Relaxed structures from a DFT study of N in place of O at the 180° domain wall on (010) in polar orthorhombic (Pca21) ZrO2

They can include metastable forms and reference structures, such as a clean host or a free molecule. Learned potentials proposed many of the starting structures, and made any amorphous part.

The defect with the wall at one place (NO175Zr88, charge -1), relaxed in r2SCAN+rVV10:
264
Lattice="5.0826 5.2714 0 -5.0826 5.2714 0 0.0003 -0.0006 55.8337" pbc="T T T"
O -1.281 1.565 0.062
O -3.823 6.339 0.062
O 1.26 6.339 0.062
O -1.281 6.836 0.062
Zr 0.026 2.65 1.258
Zr -2.515 5.254 1.258
Zr 2.568 5.254 1.258
Zr 0.026 7.922 1.259
O 1.292 1.637 2.528
O -1.262 3.666 2.529
O -3.804 4.238 2.529
O 1.279 4.238 2.529
O -1.249 6.268 2.528
O 3.833 6.268 2.528
O 1.292 6.908 2.528
O -1.262 8.938 2.529
Zr -2.54 2.653 3.816
Zr 2.542 2.653 3.816
Zr 0.001 5.252 3.816
Zr 0.001 10.523 3.816
O -1.228 1.565 4.998
O -3.77 6.339 4.998
O 1.313 6.339 4.998
O -1.228 6.837 4.998
O 1.375 3.743 5.14
O -1.166 4.161 5.14
O 3.916 4.162 5.14
O 1.375 9.015 5.14
Zr 0.091 2.526 6.298
Zr -2.45 5.379 6.298
Zr 2.633 5.379 6.298
Zr 0.091 7.797 6.298
O -0.718 0.749 7.32
O -0.718 6.021 7.32
O -3.259 7.156 7.32
O 1.824 7.156 7.32
O -0.784 3.405 7.898
O -3.325 4.5 7.898
O 1.758 4.5 7.898
O -0.784 8.676 7.898
Zr -2.519 2.779 8.98
Zr 2.563 2.779 8.98
Zr 0.022 5.126 8.98
Zr 0.022 10.398 8.98
O -1.222 1.441 9.974
O -3.763 6.465 9.974
O 1.319 6.465 9.974
O -1.222 6.712 9.974
O 1.304 3.839 10.324
O -1.238 4.066 10.324
O 3.845 4.066 10.324
O 1.304 9.111 10.324
Zr 0.034 2.479 11.357
Zr -2.507 5.426 11.357
Zr 2.576 5.426 11.357
Zr 0.034 7.751 11.357
O 1.86 1.933 12.338
O -0.681 5.973 12.338
O 4.401 5.973 12.338
O 1.86 7.204 12.338
O -0.702 3.346 13.027
O -3.244 4.56 13.027
O 1.839 4.559 13.027
O -0.702 8.617 13.027
Zr -2.526 2.792 14.059
Zr 2.557 2.792 14.059
Zr 0.016 5.113 14.059
Zr 0.016 10.384 14.059
O -1.237 1.422 15.026
O -3.778 6.484 15.026
O 1.304 6.484 15.026
O -1.237 6.694 15.026
O 1.285 3.852 15.401
O -1.256 4.054 15.4
O 3.827 4.054 15.401
O 1.285 9.123 15.401
Zr 0.016 2.476 16.424
Zr -2.526 5.43 16.424
Zr 2.557 5.43 16.424
Zr 0.015 7.748 16.425
O 1.843 1.932 17.399
O -0.699 5.974 17.4
O 4.385 5.974 17.4
O 1.843 7.203 17.4
O -0.713 3.347 18.087
O -3.254 4.56 18.088
O 1.829 4.56 18.088
O -0.712 8.617 18.089
Zr -2.531 2.788 19.125
Zr 2.551 2.786 19.127
Zr 0.01 5.118 19.126
Zr 0.01 10.391 19.127
O -1.241 1.438 20.104
O -3.781 6.468 20.104
O 1.3 6.47 20.106
O -1.24 6.707 20.108
O 1.272 3.831 20.449
O -1.269 4.076 20.451
O 3.814 4.074 20.452
O 1.273 9.102 20.451
Zr -0.008 2.498 21.51
Zr -2.548 5.411 21.508
Zr 2.535 5.412 21.506
Zr -0.004 7.766 21.508
O 1.737 1.872 22.529
O -0.81 6.036 22.54
O 4.279 6.031 22.528
O 1.735 7.142 22.536
O -0.794 3.39 23.108
O -3.335 4.508 23.105
O 1.749 4.51 23.099
O -0.788 8.662 23.107
Zr -2.516 2.738 24.2
Zr 2.578 2.731 24.186
Zr 0.041 5.178 24.195
Zr 0.036 10.446 24.185
O -1.188 1.541 25.305
O -3.724 6.371 25.279
O 1.361 6.371 25.3
O -1.188 6.819 25.32
O 1.215 3.689 25.403
O -1.334 4.23 25.411
O 3.754 4.226 25.411
O 1.206 8.968 25.43
Zr -0.086 2.671 26.669
Zr -2.64 5.267 26.686
Zr 2.468 5.256 26.686
Zr -0.118 7.955 26.704
O -1.56 3.582 27.788
O -4.086 4.342 27.823
O 0.951 4.373 27.763
O -1.597 8.848 27.787
O 1.193 1.66 27.932
O -1.373 6.269 28.005
O 3.709 6.287 27.999
O 1.159 6.937 28.007
Zr 2.572 7.831 29.247
Zr 0.058 0.143 29.298
Zr 0.047 5.388 29.263
Zr -2.531 7.77 29.315
O 1.304 3.851 30.321
O -1.242 4.132 30.337
O 3.847 4.13 30.366
O 1.297 9.046 30.367
O -1.334 1.473 30.595
N -3.825 6.494 30.588
O 1.253 6.462 30.599
O -1.237 6.735 30.59
Zr 0.032 2.76 31.63
Zr -2.565 5.164 31.634
Zr 2.544 5.145 31.659
Zr 0.006 8.058 31.677
O -1.791 3.334 32.692
O -4.335 4.541 32.718
O 0.762 4.546 32.688
O -1.802 8.619 32.686
O 0.735 1.926 33.384
O -1.785 5.995 33.35
O 3.297 5.978 33.361
O 0.759 7.177 33.354
Zr 0.014 5.418 34.342
Zr -2.53 7.747 34.349
Zr 2.568 7.758 34.335
Zr 0.019 0.16 34.361
O 1.285 3.848 35.378
O -1.254 4.057 35.379
O 3.826 4.052 35.374
O 1.288 9.117 35.38
O 1.261 6.476 35.746
O -1.276 6.69 35.745
O -1.275 1.421 35.752
O -3.813 6.484 35.759
Zr 0.012 2.792 36.717
Zr -2.528 5.108 36.718
Zr 2.551 5.113 36.711
Zr 0.012 8.059 36.711
O -1.819 3.338 37.745
O -4.362 4.562 37.743
O 0.721 4.563 37.745
O -1.822 8.608 37.741
O 0.704 1.936 38.448
O -1.835 5.966 38.446
O 3.246 5.965 38.446
O 0.706 7.206 38.444
Zr 0.002 0.158 39.417
Zr 0.002 5.43 39.419
Zr -2.539 7.744 39.417
Zr 2.543 7.741 39.419
O 1.273 3.853 40.433
O -1.268 4.048 40.433
O 3.814 4.048 40.433
O 1.273 9.124 40.433
O -1.285 1.415 40.815
O -3.826 6.486 40.815
O 1.257 6.486 40.815
O -1.284 6.687 40.815
Zr 0.001 2.793 41.78
Zr -2.54 5.108 41.78
Zr 2.543 5.108 41.781
Zr 0.001 8.065 41.78
O -1.836 3.335 42.8
O -4.377 4.566 42.8
O 0.706 4.566 42.8
O -1.835 8.607 42.8
O 0.693 1.937 43.506
O -1.848 5.965 43.506
O 3.235 5.965 43.506
O 0.693 7.208 43.506
Zr -0.008 0.159 44.484
Zr -0.008 5.43 44.484
Zr -2.549 7.743 44.485
Zr 2.533 7.743 44.484
O 1.261 3.852 45.492
O -1.28 4.049 45.492
O 3.802 4.049 45.492
O 1.261 9.124 45.492
O -1.291 1.417 45.872
O -3.832 6.485 45.872
O 1.25 6.485 45.872
O -1.291 6.688 45.872
Zr -0.007 2.792 46.847
Zr -2.548 5.11 46.847
Zr 2.535 5.11 46.847
Zr -0.007 8.064 46.847
O -1.834 3.341 47.865
O -4.376 4.561 47.865
O 0.707 4.561 47.865
O -1.834 8.612 47.865
O 0.694 1.931 48.558
O -1.848 5.971 48.558
O 3.235 5.971 48.558
O 0.694 7.203 48.558
Zr -0.02 0.153 49.549
Zr -0.02 5.425 49.549
Zr -2.562 7.749 49.549
Zr 2.521 7.749 49.549
O 1.248 3.839 50.569
O -1.294 4.064 50.569
O 3.789 4.064 50.569
O 1.248 9.11 50.569
O -1.3 1.436 50.92
O -3.841 6.466 50.92
O 1.241 6.466 50.92
O -1.3 6.708 50.92
Zr -0.007 2.778 51.925
Zr -2.549 5.125 51.925
Zr 2.534 5.125 51.925
Zr -0.007 8.049 51.925
O -1.752 3.397 52.99
O -4.293 4.505 52.99
O 0.79 4.505 52.99
O -1.752 8.669 52.99
O 0.738 1.885 53.576
O -1.803 6.018 53.576
O 3.279 6.018 53.576
O 0.738 7.156 53.576
Zr -0.068 0.107 54.609
Zr -0.068 5.378 54.609
Zr -2.61 7.796 54.609
Zr 2.473 7.796 54.609
O 1.178 3.742 55.749
O -1.363 4.161 55.749
O 3.719 4.161 55.749
O 1.178 9.013 55.749

The defect with the wall at one place (NO175Zr88, charge -1), relaxed in r2SCAN+rVV10:
264
Lattice="5.0826 5.2714 0 -5.0826 5.2714 0 0.0003 -0.0006 55.8337" pbc="T T T"
O -1.351 1.565 0.078
O -3.892 6.34 0.078
O 1.19 6.34 0.078
O -1.351 6.836 0.078
Zr -0.039 2.654 1.26
Zr -2.581 5.251 1.26
Zr 2.502 5.251 1.26
Zr -0.039 7.925 1.26
O 1.208 1.637 2.548
O -1.319 3.666 2.545
O -3.861 4.238 2.545
O 1.222 4.238 2.545
O -1.333 6.268 2.548
O 3.749 6.268 2.548
O 1.208 6.908 2.548
O -1.32 8.937 2.545
Zr 2.476 2.649 3.817
Zr -0.065 5.255 3.817
Zr 5.017 5.255 3.817
Zr 2.476 7.921 3.817
O -1.298 1.565 5.013
O -3.839 6.339 5.013
O 1.243 6.339 5.013
O -1.298 6.837 5.013
O 1.325 3.742 5.159
O -1.217 4.162 5.159
O 3.866 4.162 5.159
O 1.325 9.013 5.159
Zr 0.03 2.525 6.3
Zr -2.511 5.378 6.3
Zr 2.572 5.378 6.3
Zr 0.03 7.796 6.3
O 1.764 1.885 7.333
O -0.777 6.019 7.333
O 4.306 6.019 7.333
O 1.765 7.156 7.333
O -0.829 3.398 7.918
O -3.37 4.505 7.918
O 1.712 4.505 7.918
O -0.829 8.67 7.918
Zr -2.572 2.778 8.984
Zr 2.51 2.778 8.984
Zr -0.031 5.125 8.984
Zr -0.031 10.397 8.984
O -1.279 1.437 9.989
O -3.821 6.466 9.989
O 1.262 6.466 9.989
O -1.279 6.708 9.989
O 1.255 3.839 10.34
O -1.286 4.064 10.34
O 3.797 4.064 10.34
O 1.256 9.11 10.34
Zr -0.018 2.478 11.36
Zr -2.559 5.425 11.36
Zr 2.524 5.425 11.36
Zr -0.018 7.749 11.36
O 1.81 1.931 12.351
O -0.731 5.971 12.351
O 4.351 5.971 12.351
O 1.81 7.203 12.351
O -0.745 3.341 13.044
O -3.286 4.562 13.044
O 1.796 4.562 13.044
O -0.745 8.613 13.044
Zr -2.572 2.793 14.062
Zr 2.51 2.793 14.062
Zr -0.031 5.11 14.062
Zr -0.031 10.381 14.062
O -1.288 1.417 15.037
O -3.829 6.486 15.037
O 1.253 6.486 15.037
O -1.288 6.688 15.037
O 1.243 3.853 15.418
O -1.298 4.05 15.417
O 3.784 4.05 15.418
O 1.243 9.124 15.418
Zr -0.029 2.472 16.425
Zr -2.571 5.431 16.425
Zr 2.512 5.431 16.425
Zr -0.03 7.743 16.425
O 1.811 1.937 17.403
O -0.73 5.965 17.403
O 4.352 5.965 17.404
O 1.811 7.208 17.403
O -0.743 3.336 18.109
O -3.284 4.566 18.109
O 1.798 4.566 18.109
O -0.743 8.607 18.109
Zr -2.58 2.794 19.129
Zr 2.503 2.793 19.129
Zr -0.039 5.108 19.129
Zr -0.038 10.38 19.129
O -1.294 1.416 20.094
O -3.836 6.486 20.094
O 1.247 6.487 20.094
O -1.294 6.686 20.094
O 1.231 3.854 20.476
O -1.31 4.048 20.477
O 3.773 4.048 20.476
O 1.231 9.125 20.477
Zr -0.04 2.473 21.492
Zr -2.58 5.43 21.492
Zr 2.502 5.431 21.49
Zr -0.039 7.742 21.49
O 1.801 1.937 22.461
O -0.741 5.965 22.463
O 4.34 5.966 22.462
O 1.798 7.207 22.465
O -0.756 3.337 23.168
O -3.298 4.563 23.166
O 1.784 4.564 23.164
O -0.759 8.609 23.164
Zr -2.591 2.788 24.198
Zr 2.492 2.792 24.192
Zr -0.046 5.113 24.198
Zr -0.05 10.38 24.192
O -3.848 6.484 25.149
O -1.302 1.419 25.164
O 1.243 6.477 25.163
O -1.303 6.693 25.157
O 1.219 3.849 25.531
O -1.321 4.052 25.535
O 3.758 4.057 25.53
O 1.216 9.117 25.529
Zr -2.598 5.431 26.548
Zr -0.048 2.476 26.56
Zr 2.49 5.419 26.567
Zr -0.064 7.759 26.574
O 1.77 1.927 27.525
O -0.793 5.978 27.547
O 4.289 5.995 27.559
O 1.745 7.177 27.555
O -0.776 3.348 28.223
O -3.326 4.542 28.191
O 1.742 4.547 28.221
O -0.787 8.605 28.218
Zr -2.584 2.786 29.233
Zr -0.039 5.146 29.25
Zr 2.472 2.76 29.279
Zr -0.013 10.437 29.275
O -1.341 1.465 30.321
N -3.835 6.494 30.323
O 1.252 6.461 30.312
O -1.244 6.746 30.316
O -1.343 4.132 30.541
O 1.207 9.045 30.541
O 1.199 3.85 30.586
O 3.746 4.134 30.571
Zr -0.048 2.501 31.596
Zr -2.638 5.413 31.612
Zr 2.457 5.386 31.648
Zr -0.069 7.833 31.663
O -1.212 6.289 32.914
O 3.871 6.27 32.908
O 1.339 6.934 32.905
O 1.305 1.657 32.98
O -0.991 3.578 33.118
O -3.583 4.338 33.083
O 1.544 4.369 33.141
O -1.028 8.856 33.117
Zr -2.464 2.682 34.205
Zr -5.024 5.267 34.223
Zr 0.033 5.256 34.222
Zr -2.495 7.941 34.241
O 1.286 3.689 35.505
O -1.253 4.226 35.498
O 3.835 4.23 35.498
O 1.295 8.968 35.479
O -1.393 1.547 35.59
O -3.939 6.37 35.63
O 1.141 6.37 35.609
O -1.393 6.813 35.605
Zr -0.078 2.731 36.723
Zr -2.618 5.174 36.724
Zr 2.461 5.177 36.714
Zr -0.066 8.01 36.71
O -1.792 3.392 37.802
O -4.328 4.508 37.804
O 0.753 4.51 37.81
O -1.786 8.662 37.801
O 0.765 1.872 38.38
O -1.778 6.031 38.381
O 3.312 6.036 38.369
O 0.766 7.142 38.373
Zr -0.034 0.139 39.402
Zr -0.034 5.412 39.403
Zr -2.574 7.77 39.399
Zr 2.506 7.765 39.401
O 1.23 3.83 40.46
O -1.312 4.074 40.458
O 3.77 4.076 40.458
O 1.229 9.102 40.458
O -1.341 1.436 40.801
O -3.883 6.468 40.805
O 1.201 6.47 40.803
O -1.341 6.71 40.805
Zr -0.05 2.786 41.782
Zr -2.591 5.119 41.782
Zr 2.491 5.118 41.784
Zr -0.05 8.059 41.784
O -1.869 3.346 42.821
O 3.215 3.347 42.822
O 0.673 4.559 42.821
O 0.673 9.831 42.822
O 0.658 1.932 43.51
O -1.883 5.974 43.509
O 3.2 5.974 43.509
O 0.659 7.203 43.509
Zr -0.055 0.158 44.485
Zr -0.055 5.429 44.485
Zr -2.596 7.747 44.485
Zr 2.487 7.748 44.484
O 1.216 3.851 45.509
O -1.325 4.054 45.508
O 3.758 4.054 45.509
O 1.216 9.123 45.508
O -1.344 1.422 45.884
O -3.885 6.483 45.884
O 1.198 6.483 45.883
O -1.344 6.693 45.884
Zr -0.055 2.792 46.851
Zr -2.597 5.113 46.851
Zr 2.486 5.113 46.85
Zr -0.055 8.064 46.85
O -1.878 3.346 47.882
O 3.204 3.346 47.882
O 0.663 4.559 47.882
O 0.663 9.831 47.882
O 0.642 1.933 48.572
O -1.899 5.972 48.572
O 3.184 5.972 48.572
O 0.642 7.204 48.572
Zr -0.073 0.155 49.552
Zr -0.073 5.426 49.552
Zr -2.615 7.75 49.552
Zr 2.468 7.75 49.552
O 1.199 3.839 50.585
O -1.342 4.065 50.585
O 3.74 4.065 50.585
O 1.199 9.111 50.585
O -1.358 1.44 50.935
O -3.899 6.465 50.935
O 1.183 6.465 50.935
O -1.358 6.711 50.935
Zr -0.061 2.779 51.929
Zr -2.602 5.126 51.929
Zr 2.481 5.126 51.929
Zr -0.061 8.05 51.929
O -1.798 3.404 53.01
O -4.339 4.501 53.01
O 0.743 4.501 53.01
O -1.798 8.675 53.01
O 0.678 1.885 53.59
O -1.863 6.019 53.59
O 3.22 6.019 53.59
O 0.678 7.156 53.59
Zr 2.412 2.525 54.612
Zr -0.129 5.379 54.612
Zr 4.953 5.379 54.612
Zr 2.412 7.797 54.612
O 1.128 3.744 55.768
O -1.413 4.16 55.768
O 3.67 4.16 55.768
O 1.128 9.015 55.768

The defect with the wall at one place (NO175Zr88, charge -1), relaxed in r2SCAN+rVV10:
264
Lattice="5.0826 5.2714 0 -5.0826 5.2714 0 0.0003 -0.0006 55.8337" pbc="T T T"
O -1.342 1.57 0.076
O -3.883 6.345 0.075
O 1.2 6.345 0.075
O -1.342 6.842 0.076
Zr -0.029 2.657 1.26
Zr -2.572 5.256 1.26
Zr 2.51 5.256 1.26
Zr -0.029 7.928 1.26
O 1.222 1.639 2.545
O -1.309 3.669 2.544
O -3.85 4.24 2.544
O 1.233 4.24 2.544
O -1.32 6.27 2.546
O 3.763 6.27 2.546
O 1.222 6.91 2.545
O -1.309 8.94 2.544
Zr 2.489 2.65 3.817
Zr -0.055 5.255 3.816
Zr 5.028 5.255 3.816
Zr 2.489 7.922 3.817
O -1.286 1.564 5.012
O -3.827 6.338 5.011
O 1.256 6.338 5.01
O -1.286 6.836 5.012
O 1.336 3.741 5.158
O -1.206 4.161 5.157
O 3.877 4.161 5.157
O 1.336 9.012 5.158
Zr 0.043 2.523 6.3
Zr -2.5 5.377 6.3
Zr 2.583 5.377 6.3
Zr 0.043 7.795 6.3
O 1.777 1.882 7.332
O -0.764 6.016 7.331
O 4.318 6.016 7.331
O 1.777 7.154 7.332
O -0.818 3.396 7.916
O -3.358 4.502 7.916
O 1.724 4.502 7.916
O -0.817 8.667 7.916
Zr -2.56 2.775 8.983
Zr 2.523 2.775 8.983
Zr -0.019 5.122 8.983
Zr -0.019 10.393 8.983
O -1.267 1.434 9.987
O -3.808 6.462 9.987
O 1.275 6.462 9.987
O -1.267 6.705 9.987
O 1.267 3.835 10.339
O -1.274 4.061 10.338
O 3.809 4.061 10.338
O 1.267 9.107 10.339
Zr -0.005 2.474 11.359
Zr -2.546 5.421 11.359
Zr 2.536 5.421 11.359
Zr -0.005 7.745 11.359
O 1.823 1.928 12.349
O -0.718 5.967 12.349
O 4.365 5.967 12.349
O 1.823 7.199 12.349
O -0.732 3.337 13.042
O -3.273 4.557 13.042
O 1.809 4.557 13.042
O -0.732 8.608 13.042
Zr -2.559 2.788 14.061
Zr 2.523 2.788 14.061
Zr -0.018 5.105 14.061
Zr -0.018 10.376 14.061
O -1.274 1.412 15.035
O -3.816 6.48 15.035
O 1.267 6.48 15.035
O -1.274 6.683 15.035
O 1.256 3.848 15.415
O -1.286 4.044 15.415
O 3.797 4.044 15.415
O 1.256 9.119 15.415
Zr -0.016 2.466 16.424
Zr -2.557 5.425 16.424
Zr 2.525 5.425 16.424
Zr -0.016 7.737 16.424
O 1.825 1.931 17.401
O -0.716 5.958 17.4
O 4.367 5.959 17.401
O 1.825 7.203 17.401
O -0.729 3.329 18.107
O -3.27 4.56 18.108
O 1.812 4.56 18.108
O -0.729 8.601 18.108
Zr -2.567 2.787 19.128
Zr 2.516 2.787 19.128
Zr -0.026 5.101 19.128
Zr -0.025 10.373 19.128
O -1.281 1.408 20.091
O -3.822 6.48 20.09
O 1.261 6.48 20.09
O -1.28 6.679 20.09
O 1.244 3.848 20.474
O -1.297 4.04 20.475
O 3.786 4.04 20.475
O 1.244 9.119 20.475
Zr -0.025 2.464 21.49
Zr -2.566 5.423 21.49
Zr 2.516 5.424 21.488
Zr -0.025 7.733 21.488
O 1.819 1.932 22.455
O -0.722 5.954 22.456
O 4.359 5.955 22.456
O 1.817 7.202 22.458
O -0.74 3.327 23.168
O -3.282 4.557 23.166
O 1.801 4.558 23.165
O -0.742 8.599 23.165
Zr -2.58 2.783 24.197
Zr 2.503 2.786 24.192
Zr -0.036 5.103 24.196
Zr -0.04 10.369 24.191
O -3.838 6.482 25.137
O -1.292 6.677 25.145
O -1.292 1.404 25.151
O 1.254 6.476 25.151
O 1.23 3.851 25.532
O -1.31 4.035 25.536
O 3.77 4.038 25.534
O 1.228 9.119 25.532
Zr -2.581 5.43 26.542
Zr -0.032 2.46 26.552
Zr 2.506 5.419 26.558
Zr -0.046 7.743 26.567
O 1.824 1.944 27.487
O -0.739 5.947 27.514
O 4.343 5.961 27.522
O 1.801 7.193 27.52
O -0.743 3.321 28.235
O -3.284 4.552 28.208
O 1.778 4.557 28.236
O -0.737 8.579 28.237
Zr -2.594 2.798 29.234
Zr -0.044 5.112 29.245
Zr 2.469 2.769 29.272
Zr -0.023 10.413 29.276
O -1.356 1.407 30.241
N -3.851 6.518 30.238
O 1.227 6.5 30.232
O -1.273 6.689 30.238
O 1.227 3.901 30.632
O -1.315 4.057 30.581
O 3.77 4.055 30.623
O 1.236 9.102 30.594
Zr -0.031 2.455 31.544
Zr 2.479 5.433 31.595
Zr -2.611 5.455 31.557
Zr -0.052 7.767 31.599
O 1.666 1.862 32.738
O -0.849 6.066 32.678
O 4.205 6.059 32.691
O 1.687 7.148 32.672
O -0.753 3.4 33.272
O -3.326 4.524 33.253
O 1.784 4.543 33.287
O -0.771 8.668 33.275
Zr -2.483 2.772 34.244
Zr 2.577 2.763 34.278
Zr 0.031 5.162 34.254
Zr 0.048 10.445 34.257
O 1.297 6.399 35.446
O -1.243 1.535 35.452
O -3.786 6.397 35.465
O -1.242 6.802 35.451
O 1.288 3.726 35.611
O -1.254 4.206 35.602
O 3.837 4.212 35.604
O 1.296 8.996 35.592
Zr -0.031 2.604 36.739
Zr -2.569 5.318 36.74
Zr 2.508 5.327 36.728
Zr -0.02 7.884 36.727
O 1.247 1.619 38.062
O -1.192 3.637 38.094
O -3.734 4.289 38.09
O 1.356 4.294 38.097
O -1.293 6.307 38.058
O 3.79 6.308 38.054
O 1.251 6.891 38.051
O -1.184 8.903 38.095
Zr -2.527 2.641 39.296
Zr -5.069 5.282 39.295
Zr 0.016 5.282 39.295
Zr -2.522 7.916 39.293
O 1.258 3.704 40.539
O -1.284 4.217 40.537
O 3.798 4.219 40.538
O 1.257 8.977 40.536
O -1.421 1.546 40.683
O -3.965 6.374 40.689
O 1.122 6.378 40.683
O -1.421 6.819 40.687
Zr -0.094 2.747 41.786
Zr -2.636 5.174 41.786
Zr 2.445 5.173 41.787
Zr -0.095 8.021 41.787
O -1.818 3.398 42.858
O 3.265 3.399 42.859
O -4.358 4.522 42.859
O 0.723 4.523 42.858
O 0.742 1.884 43.441
O -1.799 6.037 43.441
O 3.284 6.038 43.44
O 0.743 7.154 43.439
Zr -0.05 0.149 44.471
Zr -0.051 5.42 44.471
Zr -2.592 7.772 44.471
Zr 2.491 7.772 44.47
O 1.212 3.838 45.517
O -1.33 4.082 45.516
O 3.753 4.082 45.517
O 1.212 9.11 45.516
O -1.351 1.444 45.861
O -3.892 6.476 45.862
O 1.191 6.476 45.861
O -1.35 6.716 45.862
Zr -0.061 2.793 46.851
Zr -2.603 5.126 46.851
Zr 2.48 5.127 46.851
Zr -0.061 8.065 46.851
O -1.87 3.358 47.886
O 3.212 3.358 47.886
O 0.671 4.562 47.886
O 0.671 9.833 47.886
O 0.657 1.933 48.561
O -1.884 5.986 48.561
O 3.199 5.986 48.561
O 0.657 7.204 48.561
Zr -0.068 0.159 49.55
Zr -0.069 5.431 49.55
Zr -2.61 7.759 49.55
Zr 2.473 7.759 49.55
O 1.203 3.844 50.585
O -1.339 4.075 50.585
O 3.744 4.075 50.585
O 1.203 9.115 50.585
O -1.353 1.448 50.931
O -3.895 6.47 50.931
O 1.188 6.47 50.931
O -1.353 6.72 50.931
Zr -0.056 2.784 51.929
Zr -2.597 5.133 51.929
Zr 2.485 5.133 51.929
Zr -0.056 8.056 51.929
O -1.791 3.411 53.009
O -4.332 4.506 53.009
O 0.751 4.506 53.009
O -1.791 8.682 53.009
O 0.688 1.89 53.587
O -1.853 6.027 53.587
O 3.23 6.027 53.587
O 0.688 7.161 53.587
Zr 2.421 2.531 54.611
Zr -0.122 5.384 54.611
Zr 4.961 5.384 54.611
Zr 2.421 7.803 54.611
O 1.136 3.748 55.767
O -1.406 4.166 55.766
O 3.677 4.166 55.766
O 1.136 9.02 55.767
